{"formula": "Cs2PdH4F10", "sg": "P2_1/c, No. 14", "xc": "r²SCAN", "hole effective mass at 5 degrees from the crystallographic c direction [m_e]": 47, "hole effective mass along the b axis [m_e]": 48}
{"formula": "HgCdAt4", "sg": "P-4m2", "xc": "r2SCAN+rVV10", "effective hole mass parallel to the ab plane [m_e]": 0.87, "hole mass parallel to the c-axis [m_e]": 1.3}